| Formula | Space group | Case | expt. | Functional | Result |
|---|---|---|---|---|---|
| PbO | P4/nmm, #129 | neutral point defect V_{Pb} | - | r2SCAN | net magnetic moment of the vacancy supercell relative to the pristine supercell 0.00 μB |
| Mg9MnO10 | Cmmm | - | - | r2SCAN | theoretical density 3.80 g cm⁻³; energy relative to competing phases 14 meV atom⁻¹; atomization energy per atom 5.20 eV/atom |
| In₅O₅(OH)Cl₄ | P2₁/m, #11 | - | - | optB86b-vdW | calculated VBM–CBM gap 1.87 eV |
| CaMgS2 | Fd-3m | (100) surface | - | r²SCAN+rVV10 | specific surface energy 0.60 J m-2 |
| half-Heusler VFeSb | - | - | - | r²SCAN+rVV10 | B0 72 GPa |
| pyrochlore Ca₂Sb₂O₇ | - | - | - | HSE06 | optical dielectric constant 3.59; frequency of the softest optical mode at the Brillouin-zone center 139 1/cm; ω_max(Γ) with LO–TO splitting 827 1/cm |
| AlF3 | Pm-3m | - | AlF3 (R-3c): band gap = 11.0 eV (approximate value) | HSE06 | calculated minimum direct band gap 10.95 eV |
| Cs2W3O8F4 | C2 | - | - | r²SCAN+rVV10 | G-modulus 22 GPa; elastic modulus 52 GPa |